Computed values

According to r2SCAN, CaSe2 (Pna21) has a volume per atom of 26.4 Å³/atom.
According to PBEsol, ZrPdNiAl (P-6m2) has a volume per atom of 15.6 Å³/atom.